{"compound": "FrAt", "space_group": "Pm-3m", "system": "(110) surface, 16.5 Å film", "method": "HSE06", "calculated lowest direct band-gap energy E_dir [eV]": 3.250}
{"compound": "CaHfS3", "space_group": "Pnma", "system": "(100) surface, 10.4 Å film", "method": "HSE06", "calculated lowest direct band-gap energy E_dir [eV]": 2.720}